- Lu<sub>2</sub>YN<sub>3</sub> (Immm): r2SCAN crystallographic density D<sub>x</sub> 9.68 g/cm³, energy above the convex hull of competing phases 10 meV/atom, cohesive energy 6.55 eV atom⁻¹
- Cu<sub>6</sub>Al<sub>19</sub>Se<sub>32</sub> (Cm): r2SCAN crystallographic density D<sub>x</sub> 4.24 g/cm³, energy above the convex hull of competing phases 16 meV/atom, cohesive energy 3.90 eV atom⁻¹, DOS at E<sub>F</sub> 0.25 per eV per atom
- Ta<sub>2</sub>Ru<sub>8</sub>Al<sub>7</sub>Si (Amm2): r2SCAN crystallographic density D<sub>x</sub> 9.21 g/cm³, energy above the convex hull of competing phases 1 meV/atom, DOS at E<sub>F</sub> 0.17 per eV per atom
- TiNi<sub>8</sub>Zn<sub>3</sub> (Pmma): r2SCAN crystallographic density D<sub>x</sub> 8.68 g/cm³, cohesive energy 4.09 eV atom⁻¹, DOS at E<sub>F</sub> 0.556 per eV per atom